[DFT-r2SCAN] Al₈Ir₂V (Immm): mass density = 6.60 g/cm³, signed distance to the hull of all other phases (positive above) = 10 meV atom⁻¹, atomization energy per atom = 4.97 eV per atom, N(EF) = 0.14 per eV per atom
[DFT-r2SCAN] V₄Ca₃O₁₃ (C2/c): mass density = 3.08 g/cm³, signed distance to the hull of all other phases (positive above) = 33 meV atom⁻¹, atomization energy per atom = 5.99 eV per atom